DFT-HSE06 predicts that interstitial oxygen in amorphous InGaZnO4 quenched at 270 K/ps (at a site where it rests at charge 0 as a peroxide ion, with O bonded to Ga at 2.05 Å, and O bonded to Zn at 1.98 Å, In at 2.28 Å, In at 2.29 Å) (remark: a learned potential made the glass; not checked against measurements, and a related check on crystals missed; a single hole may be bound too weakly; one site in one model; includes a lasting rearrangement of the glass; a lower form of another sort isn't counted) has an effective correlation energy U of -0.71 eV.